(201) orthorhombic LuPdGa surface (Pnma, no. 62) by r²SCAN → WF 3.7 eV
(11-21) hexagonal Hf3Cu4Ge2 surface (P-62m, no. 189) by r²SCAN → surface formation energy 1.9 J/m²
orthorhombic FeAlB (Pmma, no. 51) by r²SCAN → volumetric mass density 5.34 g/cc, formation energy ΔE_cp relative to the most competing phases 135 meV per atom, cohesion energy 4.96 eV atom⁻¹, electronic DOS g(E_F) 0.33 per eV per atom
Ag16Cd7Ge8TaTe8Se24 (Cm) by r²SCAN+rVV10 → magnetization M 0.0 μ_B/atom
trigonal Ba8Ti3Nb4O24 (P3m1, no. 156) by r²SCAN+rVV10 → V/N 14 Å³/atom
(001) tetragonal Rb2NiO2 surface (I4/mmm, no. 139) by r²SCAN → surface formation energy 0.2 J/m²
BaHo8Cu8Pb7 (Fmm2), no spin by r²SCAN (remark: 4f levels left out) → calculated band gap E_g 0.0 eV
monoclinic Mn5Ir2 (C2/m, no. 12) by r²SCAN → bulk modulus B 141 GPa